DFT results

Ho3CeNa4S8 [R-3m, rhombohedral] by r²SCAN shifted to the HSE06 gap → ordinary index no at 589 nm (E ⊥ c) 2.15, index of refraction for c-polarized light (589 nm) 2.04
SrLa6In5 [Immm] by r2SCAN → heat of formation -0.5 eV per atom